crystal & space group & system & functional & remark & DOS within ~0.2 eV of E$_F$ [states/eV per atom] & mean Fermi speed [10⁵ m/s] & spin polarization near the Fermi level [%] & maximum site-projected spin moment [Bohr magnetons] & observed \\
\hline
L12 Pt3Fe & Pm-3m & - & DFT (LDA) & not the ground state & 1.254 & 2.755 & -38.04 & 3.106 & ordered moment = 3.3 μB (Cu3Au type, for Fe, 0 K, saturation moment) \\
VNbC2 & P-6m2 & at 5 GPa & DFT (r2SCAN) & doubtful: the cells may be in different spin or electronic states, so their differences needn't come from the stated change & 0.539 & 3.384 & 17.05 & 0.774 & - \\